- copper (Cu) (Fm-3m), isolated 2.28 nm thick (110) slab, d = 18 ML, current parallel to [1-10], T = 300 K: PBEsol on rescaled r2SCAN geometries (remark: not checked against measurements) ballistic conductance per unit width for a Fermi level shift of -0.2 eV 34.2 G₀/nm, ballistic conductance per unit width for a Fermi level shift of -0.1 eV 34.4 G₀/nm, ballistic conductance per unit width for a Fermi level shift of +0.1 eV 34.3 G₀/nm, ballistic conductance per unit width for a Fermi level shift of +0.2 eV 34.3 G₀/nm
- TiN (Fm-3m), free-standing 0.85 nm thick (100) film, 4 atomic layers, 300 K, current along [001]: PBEsol on rescaled r2SCAN geometries (remark: not checked against measurements) ballistic conductance per unit width 12.2 G₀/nm, Sharvin conductance per unit area 1.13 ×10¹⁵ S/m², ballistic conductance per unit area normalised by its bulk value 0.994, CRTA conductivity divided by the bulk value at identical τ 0.859
- niobium (Nb) (Im-3m), isolated 0.47 nm thick (110) slab, d = 2 ML, current parallel to [001], T = 300 K: r2SCAN (remark: not checked against measurements) ballistic conductance per unit width 12.7 G₀/nm, Sharvin conductance per unit area 2.10 ×10¹⁵ S/m², ballistic conductance per unit area normalised by its bulk value 1.10, CRTA conductivity divided by the bulk value at identical τ 1.10
- tantalum (Ta) (Im-3m), isolated 0.7 nm thick (110) slab, 3 atomic layers thick, top surface covered by an ordered chlorine overlayer at 6.5 atoms nm⁻², T = 300 K, current ∥ [1-1-1]: RPBE on rescaled r2SCAN geometries (remark: not checked against measurements) ballistic conductance per unit width 9.36 G₀/nm, Sharvin conductance per unit area 1.02 ×10¹⁵ S/m², ballistic conductance per unit area normalised by its bulk value 0.606, CRTA conductivity divided by the bulk value at identical τ 0.421, ballistic conductance normalized to the clean-film value in the same crystallographic direction 0.725
- CuAl2 (I4/mcm), free-standing 1.87 nm thick (101) film, 30 atomic layers, both faces Al-terminated and cut 0.34 Å above the next Cu layer, 300 K, current along [010]: PBEsol on rescaled r2SCAN geometries (remark: not checked against measurements) ballistic conductance per unit width 14.9 G₀/nm, Sharvin conductance per unit area 0.617 ×10¹⁵ S/m², ballistic conductance per unit area normalised by its bulk value 0.647, CRTA conductivity divided by the bulk value at identical τ 0.413
- tungsten disilicide (WSi2) (I4/mmm), isolated 0.68 nm thick (110) slab, 3 atomic layers thick, top surface covered by an ordered chlorine overlayer at 5.6 atoms nm⁻², T = 300 K, current ∥ [1-1-1]: r2SCAN (remark: not checked against measurements; magnetic here, unlike the bulk, perhaps spuriously) ballistic conductance per unit width 4.18 G₀/nm, Sharvin conductance per unit area 0.475 ×10¹⁵ S/m², ballistic conductance per unit area normalised by its bulk value 3.12, CRTA conductivity divided by the bulk value at identical τ 1.52, percentage of ballistic conductance carried by majority-spin electrons 50 %, ballistic conductance normalized to the clean-film value in the same crystallographic direction 0.589
- tungsten carbide (WC) (P-6m2), isolated 4.12 nm thick (0001) slab, 29-atomic-layer slab, W termination on both surfaces, 300 K, current ∥ [11-20]: PBEsol on rescaled r2SCAN geometries (remark: not checked against measurements) ballistic conductance per unit width for a Fermi level shift of -0.2 eV 22.3 G₀/nm, ballistic conductance per unit width for a Fermi level shift of -0.1 eV 19.7 G₀/nm, ballistic conductance per unit width for a Fermi level shift of +0.1 eV 15.7 G₀/nm, ballistic conductance per unit width for a Fermi level shift of +0.2 eV 13.5 G₀/nm
- dimolybdenum nitride (Mo2N) (I4_1/amd), isolated 0.79 nm thick (001) slab, 12 atomic layers, 300 K, current along the less conductive in-plane <100> axis: r2SCAN (remark: not checked against measurements) ballistic conductance per unit width 3.98 G₀/nm, Sharvin conductance per unit area 0.389 ×10¹⁵ S/m², ballistic conductance per unit area normalised by its bulk value 0.422, CRTA conductivity divided by the bulk value at identical τ 0.321
- nickel disilicide (NiSi2) (Fm-3m), isolated 0.62 nm thick (111) slab, atomic layers: 6, termination: Si on Ni (both surfaces), as-cut outer layer spacing: 0.78 Å, adsorbate: H (ordered, top surface), coverage: 8 atoms/nm², temperature: 300 K, current direction: [10-1]: PBEsol on rescaled r2SCAN geometries (remark: not checked against measurements) ballistic conductance per unit width for a Fermi level shift of -0.2 eV 6.39 G₀/nm, ballistic conductance per unit width for a Fermi level shift of -0.1 eV 6.09 G₀/nm, ballistic conductance per unit width for a Fermi level shift of +0.1 eV 3.57 G₀/nm, ballistic conductance per unit width for a Fermi level shift of +0.2 eV 3.09 G₀/nm
- IrAl intermetallic (Pm-3m), isolated 0.64 nm thick (110) slab, 3 atomic layers thick, top surface covered by an ordered chlorine overlayer at 7.9 atoms nm⁻², T = 300 K, current ∥ [1-10]: RPBE on rescaled r2SCAN geometries (remark: not checked against measurements; the adsorbed atoms are so close that they probably repel and overlap) ballistic conductance per unit width 3.40 G₀/nm, Sharvin conductance per unit area 0.410 ×10¹⁵ S/m², ballistic conductance per unit area normalised by its bulk value 1.28, CRTA conductivity divided by the bulk value at identical τ 0.569, ballistic conductance normalized to the clean-film value in the same crystallographic direction 0.479
- MoP (P-6m2), free-standing 4.93 nm thick (0001) film, 31 atomic layers, both faces Mo-terminated, 300 K, current along [1-100]: RPBE on rescaled r2SCAN geometries (remark: not checked against measurements) ballistic conductance per unit width for a Fermi level shift of -0.2 eV 37.5 G₀/nm, ballistic conductance per unit width for a Fermi level shift of -0.1 eV 37.9 G₀/nm, ballistic conductance per unit width for a Fermi level shift of +0.1 eV 35.7 G₀/nm, ballistic conductance per unit width for a Fermi level shift of +0.2 eV 35.1 G₀/nm
- rhodium (Rh) (Fm-3m), isolated 0.27 nm thick (110) slab, d = 2 ML, current parallel to [1-10], T = 300 K: PBEsol + non-self-consistent spin-orbit coupling on rescaled r2SCAN geometries (remark: not checked against measurements) ballistic conductance per unit width for a Fermi level shift of -0.2 eV 6.37 G₀/nm, ballistic conductance per unit width for a Fermi level shift of -0.1 eV 6.53 G₀/nm, ballistic conductance per unit width for a Fermi level shift of +0.1 eV 7.36 G₀/nm, ballistic conductance per unit width for a Fermi level shift of +0.2 eV 7.73 G₀/nm